When the (010) surface of CdZnO2 (Pna21) (3.4 Å film) is calculated with hybrid DFT (HSE06), the conduction band minimum below the vacuum level is 3.82 eV.
We ran r²SCAN+SOC on Ca₂HfO₄ (1 0 0) (Pbam) (8.5 Å film) and found that its conduction band minimum below the vacuum level is 3.13 eV.
We ran DFT (r2SCAN) on a neutral Mn vacancy in a sheet of TiMn2S6 (27-atom cell) and found that its conduction band minimum below the vacuum level is 5.74 eV.
We ran DFT (PBEsol) on Cs₂CuBrCl₆ (1 0 0) (I4/mmm) (3.7 Å film) and found that its conduction band minimum below the vacuum level is 5.95 eV.
We ran HSE12s on hexagonal YH₃O₃ (0001) (5.2 Å film) and found that its conduction band minimum below the vacuum level is 1.22 eV.
We ran WC on CsKNa₂Te₂ (11-20) (P-3m1) (10.7 Å film) and found that its conduction band minimum below the vacuum level is 1.69 eV.
We ran DFT (PBEsol) on SrP₂ (0 0 1) (P2₁/c) (5.9 Å film) and found that its conduction band minimum below the vacuum level is 3.20 eV.
We ran rVV10 on a sheet of Ga2SeS (Cm) (1 layer) (remark: doubtful) and found that its conduction band minimum below the vacuum level is 4.20 eV.
When Cd₂SnSiP₄ (1 0 0) (I-4) (5.8 Å film) is calculated with HISS, the conduction band minimum below the vacuum level is 3.60 eV.
When the (11-20) surface of SrPtPdO6 (P312) (5.2 Å film) is calculated with r²SCAN+rVV10, the conduction band minimum below the vacuum level is 5.88 eV.
We ran DFT-LDA on Ga₃Al₂P₄Sb (0 1 0) (Cm) (7.9 Å film) and found that its conduction band minimum below the vacuum level is 4.27 eV.
When SrAuP (1 0 0) (Cmc2₁) (12.0 Å film) is calculated with DFT-LDA, the conduction band minimum below the vacuum level is 4.03 eV.